Relaxed structures from a DFT study of N on As's site at the As core of the 30° Shockley partial in BAs (F-43m)

They can include metastable forms and reference structures, such as a clean host or a free molecule. Learned potentials proposed many of the starting structures, and made any amorphous part.

The defect in the dipole's cell (As287B288N, charge +2), relaxed in r2SCAN:
576
Lattice="18.0959 -16.6167 0.8433 17.1672 16.6167 -0.6945 0 0 13.5337" pbc="T T T"
As 10.551 7.944 -0.268
B 12.524 8.63 -0.172
B 24.258 8.655 -0.21
As 12.546 10.718 -0.151
B 14.551 3.092 -0.057
As 14.511 5.169 -0.117
As 20.395 5.181 -0.096
B 16.471 5.859 -0.094
B 22.335 5.882 -0.14
As 16.46 7.935 -0.109
As 22.319 7.948 -0.149
B 18.417 8.624 -0.104
As 18.43 10.698 -0.079
B 14.523 11.396 -0.09
B 20.384 11.388 -0.101
As 18.5 2.414 -0.023
B 20.439 3.11 -0.049
As 14.577 13.474 -0.018
As 20.421 13.457 -0.043
B 16.553 14.167 0.004
As 16.646 -0.352 0.087
B 12.692 0.321 0.087
B 18.582 0.34 0.066
B 10.912 -2.457 0.231
B 22.655 -2.409 0.224
As 10.728 -0.406 0.186
As 24.712 -5.856 0.38
B 9.017 -5.2 0.423
As 8.999 -3.131 0.44
As 26.69 -3.018 0.42
As 7.089 -5.91 0.503
B 26.684 -5.133 0.471
B 5.196 -2.471 0.591
B 28.71 -2.375 0.77
As 5.371 -0.408 0.765
B 3.451 0.335 0.845
As 34.792 -0.356 0.974
B 32.871 0.353 1.021
As 3.582 2.419 1.018
B 5.587 3.067 1.105
As 28.859 -0.296 1.156
As 5.613 5.162 1.173
B 29.118 3.187 1.296
As 29.14 5.239 1.325
B 7.587 5.85 1.324
B 25.251 5.918 1.442
As 25.236 7.97 1.449
B 9.566 8.658 1.39
As 9.535 2.262 1.498
As 27.184 2.523 1.486
As 11.527 5.128 1.493
As 23.32 5.198 1.538
As 13.504 7.93 1.535
As 21.431 2.422 1.642
B 11.539 3.017 1.562
B 23.359 3.129 1.58
As 17.463 5.176 1.605
B 13.503 5.839 1.554
B 19.414 5.868 1.595
As 19.399 7.942 1.583
B 15.473 8.62 1.578
B 21.35 8.64 1.554
As 15.493 10.702 1.603
As 21.359 10.715 1.575
B 17.458 11.39 1.62
As 25.4 -0.295 1.749
B 21.528 0.349 1.727
As 15.557 2.41 1.655
B 17.508 3.102 1.656
As 17.508 13.467 1.685
B 19.47 14.16 1.673
B 17.761 -13.476 1.849
As 13.695 -0.363 1.792
As 19.593 -0.349 1.758
B 15.644 0.339 1.76
As 15.803 -14.172 1.86
As 17.806 -11.402 1.912
B 19.769 -10.718 1.93
B 15.867 -7.945 1.948
As 15.849 -5.875 1.934
B 17.797 -5.186 1.924
As 11.886 -3.133 1.947
As 17.747 -3.113 1.871
B 13.816 -2.43 1.879
B 19.694 -2.422 1.869
B 9.42 0.105 1.87
B 13.917 -10.697 1.96
As 13.92 -8.632 1.978
As 19.785 -8.64 1.954
B 21.75 -7.956 1.997
As 21.741 -5.874 1.976
B 11.934 -5.198 1.987
B 23.703 -5.175 2.037
As 23.668 -3.094 1.964
B 25.622 -2.359 2.021
As 25.697 -8.665 2.14
B 10.013 -7.956 2.073
As 9.998 -5.894 2.082
B 8.04 -2.148 2.119
N 8.059 -0.595 2.108
As 27.679 -5.856 2.205
B 6.146 -5.196 2.213
B 27.169 0.57 2.174
As 6.164 -3.115 2.265
B 29.665 -5.195 2.372
As 29.71 -3.112 2.449
B 6.73 0.12 2.395
B 31.713 -2.44 2.521
As 2.429 -0.366 2.496
B 0.499 0.348 2.545
As 31.912 -0.354 2.695
B 30.031 0.35 2.779
As 6.631 2.298 2.777
As 30.087 2.455 2.931
B 28.167 5.93 3.034
B 8.577 3.044 3.099
B 26.21 3.287 3.138
As 8.582 5.14 3.059
As 26.207 5.294 3.13
As 10.554 7.949 3.114
B 10.549 5.849 3.15
B 22.341 5.877 3.24
As 22.32 7.943 3.232
B 12.524 8.634 3.213
B 24.263 8.639 3.167
As 12.544 10.723 3.235
As 12.588 2.386 3.295
As 24.325 2.459 3.275
B 14.549 3.092 3.321
B 20.445 3.107 3.332
As 14.51 5.167 3.264
As 20.399 5.179 3.285
B 16.47 5.859 3.286
As 16.459 7.935 3.273
B 18.416 8.624 3.277
As 18.429 10.698 3.301
B 14.52 11.398 3.297
B 20.383 11.39 3.283
As 20.42 13.461 3.344
B 18.6 0.341 3.439
B 24.362 0.368 3.388
As 18.506 2.414 3.357
As 14.571 13.477 3.371
B 16.546 14.167 3.391
As 18.721 -14.178 3.529
B 16.752 -2.423 3.548
As 10.713 -0.409 3.534
As 16.658 -0.351 3.457
As 22.475 -0.337 3.455
B 12.67 0.321 3.456
B 14.855 -13.465 3.575
B 20.698 -13.487 3.552
As 14.885 -11.394 3.632
As 20.745 -11.411 3.621
B 16.836 -10.708 3.612
As 16.846 -8.635 3.635
B 18.801 -7.95 3.64
As 18.785 -5.875 3.625
B 14.864 -5.189 3.623
B 20.741 -5.188 3.647
As 14.813 -3.119 3.574
As 20.693 -3.113 3.587
B 22.642 -2.408 3.61
B 22.721 -10.737 3.684
As 10.998 -8.635 3.741
As 22.74 -8.648 3.703
B 12.942 -7.947 3.679
As 12.924 -5.883 3.668
B 10.907 -2.456 3.652
B 24.71 -7.955 3.798
As 24.715 -5.856 3.762
B 9.009 -5.193 3.776
As 8.982 -3.11 3.778
As 26.705 -3.032 3.797
As 7.087 -5.916 3.881
B 26.69 -5.139 3.851
B 5.198 -2.472 3.999
B 27.23 0.565 4.001
B 28.738 -2.392 4.132
As 5.41 -0.4 4.087
B 3.464 0.336 4.169
As 34.77 -0.355 4.374
As 28.991 -0.318 4.419
B 32.841 0.352 4.428
As 3.583 2.419 4.384
B 5.586 3.065 4.449
As 5.613 5.164 4.532
B 29.136 3.194 4.644
As 27.215 2.516 4.719
As 29.146 5.243 4.696
B 7.586 5.852 4.702
As 25.236 7.969 4.849
B 9.566 8.659 4.773
As 9.619 2.355 4.889
B 11.586 3.077 4.949
As 11.554 5.162 4.877
As 23.316 5.198 4.929
B 13.52 5.858 4.938
B 25.249 5.918 4.852
As 13.513 7.941 4.918
B 21.339 8.62 4.936
As 25.525 -0.28 5.01
As 15.563 2.411 5.033
As 21.426 2.422 5.034
B 17.51 3.101 5.035
B 23.353 3.13 4.971
As 17.463 5.174 4.986
B 19.411 5.862 4.976
As 19.392 7.932 4.965
B 15.479 8.625 4.96
As 15.497 10.703 4.985
As 21.338 10.682 4.959
B 17.46 11.391 5.002
As 13.729 -0.362 5.147
B 15.663 0.338 5.127
B 21.509 0.348 5.133
As 17.508 13.467 5.066
B 19.465 14.162 5.054
As 15.796 -14.172 5.249
B 17.757 -13.476 5.234
As 19.581 -0.349 5.157
As 17.804 -11.402 5.296
B 13.921 -10.695 5.339
B 19.767 -10.716 5.312
As 19.784 -8.637 5.336
B 15.868 -7.945 5.33
As 15.849 -5.875 5.317
B 17.796 -5.186 5.307
As 11.909 -3.146 5.324
As 17.745 -3.113 5.254
As 23.681 -3.081 5.342
B 13.831 -2.433 5.258
B 19.691 -2.422 5.254
B 9.786 0.295 5.255
As 13.922 -8.631 5.359
B 10.018 -7.968 5.444
B 21.75 -7.952 5.378
As 10.007 -5.912 5.44
As 21.744 -5.869 5.357
B 11.943 -5.21 5.366
B 23.709 -5.167 5.417
B 25.647 -2.346 5.384
As 25.696 -8.663 5.523
As 27.676 -5.853 5.592
B 6.112 -5.256 5.601
B 8.042 -2.554 5.556
As 6.116 -3.208 5.655
B 29.659 -5.189 5.761
As 29.698 -3.101 5.844
B 31.695 -2.433 5.913
As 8.037 -0.557 5.941
As 2.438 -0.362 5.854
B 0.516 0.35 5.909
B 6.24 0.329 5.867
As 31.819 -0.34 6.108
B 29.864 0.384 6.2
As 6.538 2.389 6.175
As 30.037 2.47 6.321
As 8.574 5.141 6.443
B 28.174 5.912 6.415
B 8.57 3.034 6.484
B 26.271 3.118 6.51
As 26.241 5.203 6.507
B 10.551 5.851 6.534
As 10.553 7.95 6.497
As 14.522 5.178 6.648
B 22.333 5.874 6.626
As 22.315 7.938 6.616
B 12.528 8.634 6.594
B 24.256 8.637 6.553
As 12.547 10.721 6.615
B 24.511 0.379 6.737
As 12.625 2.404 6.679
As 18.501 2.413 6.741
As 24.347 2.441 6.651
B 14.573 3.103 6.706
B 20.438 3.108 6.716
As 20.393 5.178 6.669
B 16.478 5.863 6.671
As 16.461 7.938 6.657
B 18.417 8.623 6.662
As 18.425 10.696 6.686
B 14.524 11.398 6.676
B 20.376 11.381 6.667
As 14.576 13.476 6.748
As 20.405 13.454 6.726
As 16.653 -0.352 6.843
As 22.554 -0.337 6.817
B 12.794 0.332 6.838
B 18.585 0.34 6.826
B 16.551 14.168 6.77
As 18.726 -14.177 6.906
B 20.7 -13.485 6.926
B 16.754 -2.425 6.933
As 10.902 -0.385 6.91
B 14.831 -13.471 6.962
As 14.876 -11.396 7.017
As 20.745 -11.41 7
B 16.831 -10.711 6.996
As 16.844 -8.636 7.019
B 18.8 -7.949 7.023
As 18.786 -5.873 7.008
B 14.864 -5.191 7.007
B 20.744 -5.185 7.029
As 14.819 -3.12 6.958
As 20.699 -3.108 6.968
B 10.939 -2.472 7.02
B 22.655 -2.408 6.989
B 22.722 -10.739 7.059
As 10.997 -8.645 7.124
As 22.74 -8.648 7.082
B 12.942 -7.955 7.063
As 12.924 -5.89 7.052
As 24.712 -5.853 7.145
B 24.709 -7.952 7.18
B 9.05 -5.3 7.166
B 26.685 -5.132 7.237
As 9.052 -3.28 7.164
As 26.69 -3.017 7.186
As 7.089 -5.936 7.264
B 5.176 -2.475 7.376
B 28.711 -2.375 7.537
As 5.229 -0.373 7.512
B 3.349 0.351 7.594
As 34.791 -0.355 7.736
B 32.87 0.353 7.786
As 3.554 2.433 7.779
As 28.861 -0.294 7.923
B 5.557 3.109 7.855
As 5.599 5.188 7.928
B 29.118 3.189 8.064
As 29.139 5.242 8.094
B 7.582 5.857 8.086
B 25.251 5.911 8.209
As 25.238 7.96 8.216
B 9.567 8.661 8.156
As 9.648 2.367 8.262
As 27.184 2.524 8.253
B 11.607 3.091 8.328
B 23.358 3.126 8.347
As 11.562 5.172 8.258
As 23.319 5.194 8.304
B 13.526 5.865 8.321
As 13.515 7.946 8.302
As 19.393 7.933 8.35
B 15.48 8.629 8.345
B 21.341 8.619 8.32
As 21.342 10.683 8.34
As 15.571 2.413 8.423
As 21.429 2.421 8.409
B 17.515 3.103 8.423
As 17.465 5.175 8.372
B 19.413 5.863 8.362
As 15.495 10.707 8.371
B 17.458 11.392 8.388
B 19.46 14.161 8.441
As 8.099 -0.567 8.543
As 19.59 -0.349 8.526
As 25.4 -0.294 8.516
B 15.681 0.34 8.529
B 21.526 0.348 8.494
As 17.502 13.468 8.454
As 15.801 -14.171 8.625
B 17.758 -13.476 8.612
As 17.748 -3.112 8.639
B 13.842 -2.433 8.647
B 19.695 -2.423 8.636
As 13.759 -0.36 8.556
B 9.912 0.315 8.569
As 17.805 -11.402 8.678
B 13.917 -10.698 8.728
B 19.767 -10.717 8.694
As 13.92 -8.633 8.746
As 19.783 -8.639 8.719
B 15.867 -7.946 8.715
As 15.849 -5.875 8.702
As 21.74 -5.873 8.741
B 17.797 -5.186 8.691
As 11.919 -3.145 8.708
As 23.668 -3.093 8.731
B 10.024 -7.984 8.841
B 21.748 -7.956 8.761
As 10.02 -5.938 8.845
B 11.948 -5.214 8.754
B 23.702 -5.174 8.804
B 8.074 -2.577 8.848
B 25.622 -2.358 8.788
As 25.696 -8.659 8.905
B 27.17 0.571 8.941
As 27.68 -5.854 8.972
B 6.118 -5.256 8.978
As 6.133 -3.204 9.015
B 29.666 -5.194 9.139
As 29.711 -3.111 9.216
B 6.343 0.314 9.178
B 31.714 -2.44 9.29
As 2.399 -0.365 9.271
B 0.479 0.35 9.322
As 31.916 -0.353 9.463
B 30.034 0.351 9.547
As 6.559 2.383 9.539
As 30.087 2.457 9.699
As 8.577 5.143 9.82
B 28.167 5.931 9.809
B 8.58 3.036 9.856
B 26.21 3.287 9.907
As 26.207 5.294 9.901
B 10.553 5.854 9.915
As 10.553 7.953 9.882
B 24.266 8.626 9.936
As 24.325 2.459 10.043
As 14.52 5.177 10.033
B 22.34 5.873 10.009
As 16.462 7.939 10.041
As 22.319 7.937 9.999
B 12.527 8.637 9.98
B 18.418 8.624 10.045
As 12.545 10.725 10.003
B 20.383 11.384 10.049
As 12.618 2.404 10.066
As 18.506 2.413 10.128
B 14.569 3.102 10.092
B 20.445 3.105 10.101
As 20.398 5.177 10.053
B 16.477 5.863 10.055
As 18.429 10.698 10.069
B 14.521 11.399 10.065
As 14.571 13.478 10.14
As 20.419 13.457 10.106
As 16.664 -0.351 10.237
As 22.474 -0.337 10.224
B 12.764 0.331 10.228
B 18.602 0.34 10.215
B 24.362 0.368 10.156
B 16.546 14.168 10.162
As 18.711 -14.176 10.297
B 14.856 -13.465 10.343
B 20.684 -13.481 10.319
As 14.823 -3.118 10.346
B 16.759 -2.424 10.32
As 10.857 -0.389 10.282
As 14.886 -11.394 10.401
As 20.739 -11.406 10.389
B 16.837 -10.709 10.38
As 16.846 -8.635 10.403
B 18.801 -7.95 10.408
As 12.927 -5.885 10.44
As 18.785 -5.875 10.393
B 14.867 -5.189 10.394
B 20.741 -5.189 10.415
As 20.693 -3.114 10.355
B 10.935 -2.461 10.399
B 22.641 -2.408 10.377
B 22.714 -10.727 10.451
As 10.999 -8.635 10.521
As 22.736 -8.642 10.47
B 12.944 -7.948 10.45
As 24.714 -5.855 10.529
B 9.038 -5.254 10.549
As 9.035 -3.204 10.531
B 24.709 -7.953 10.565
As 7.093 -5.935 10.644
B 26.69 -5.139 10.619
As 26.705 -3.032 10.564
B 5.205 -2.48 10.747
B 27.231 0.565 10.768
B 28.739 -2.392 10.9
As 5.351 -0.401 10.865
B 3.421 0.344 10.964
As 34.771 -0.356 11.153
As 28.992 -0.318 11.186
B 32.842 0.352 11.203
As 3.567 2.427 11.155
B 5.561 3.098 11.225
As 5.603 5.181 11.307
B 29.137 3.195 11.414
As 27.215 2.515 11.487
As 29.147 5.243 11.468
B 7.584 5.851 11.469
B 9.565 8.659 11.542
As 9.62 2.372 11.639
As 11.555 5.166 11.643
B 25.25 5.921 11.624
As 25.236 7.973 11.623
B 11.588 3.084 11.711
B 23.353 3.131 11.74
As 23.317 5.2 11.698
B 13.521 5.86 11.705
B 19.412 5.863 11.745
As 13.514 7.942 11.686
As 19.393 7.933 11.733
B 15.48 8.626 11.728
B 21.341 8.621 11.703
As 21.342 10.684 11.724
As 25.525 -0.28 11.777
As 15.562 2.411 11.809
As 21.427 2.422 11.803
B 17.51 3.101 11.807
As 17.463 5.174 11.756
As 15.499 10.704 11.754
B 17.463 11.392 11.771
As 17.513 13.468 11.835
B 19.474 14.163 11.821
As 13.722 -0.363 11.947
As 19.582 -0.349 11.93
B 9.811 0.32 11.903
B 15.659 0.338 11.916
B 21.509 0.348 11.903
As 15.796 -14.172 12.02
B 17.757 -13.476 12.007
As 17.746 -3.113 12.026
B 13.832 -2.433 12.029
B 19.691 -2.423 12.025
As 17.804 -11.402 12.066
B 13.921 -10.694 12.108
B 19.767 -10.716 12.084
As 13.922 -8.63 12.13
As 19.785 -8.638 12.106
B 21.751 -7.954 12.149
B 15.869 -7.944 12.1
As 15.849 -5.874 12.088
As 21.744 -5.87 12.127
B 11.943 -5.203 12.138
B 17.797 -5.187 12.076
As 11.91 -3.139 12.09
As 23.681 -3.082 12.109
B 10.015 -7.955 12.233
As 10.003 -5.893 12.238
B 23.709 -5.168 12.185
B 8.046 -2.539 12.239
B 25.647 -2.346 12.151
As 8.052 -0.554 12.22
As 25.696 -8.664 12.289
As 27.676 -5.854 12.36
B 6.119 -5.256 12.361
As 6.127 -3.212 12.408
B 29.659 -5.189 12.529
As 29.697 -3.102 12.612
As 2.458 -0.365 12.649
B 6.332 0.334 12.64
B 31.695 -2.434 12.681
B 0.527 0.348 12.696
As 31.818 -0.341 12.879
As 6.543 2.391 12.926
B 29.863 0.383 12.969
As 30.037 2.468 13.089
B 8.551 3.023 13.245
As 8.571 5.132 13.208
B 28.174 5.917 13.187
B 26.271 3.119 13.278
As 26.241 5.204 13.276
B 10.543 5.842 13.3
As 24.348 2.441 13.418
B 24.512 0.38 13.504
As 12.591 2.388 13.451
As 22.556 -0.337 13.584
As 18.73 -14.178 13.681
B 14.832 -13.471 13.731
B 20.705 -13.489 13.706
As 14.811 -3.118 13.73
As 20.7 -3.109 13.736
B 16.749 -2.425 13.704
As 14.877 -11.397 13.785
As 20.748 -11.413 13.774
B 16.832 -10.711 13.765
B 22.725 -10.744 13.84
As 16.845 -8.636 13.787
B 12.94 -7.949 13.833
B 18.801 -7.95 13.792
As 12.92 -5.883 13.823
As 18.787 -5.874 13.776
B 14.861 -5.189 13.778
B 20.745 -5.186 13.798
As 22.741 -8.652 13.857
As 10.994 -8.639 13.899
B 24.71 -7.955 13.949
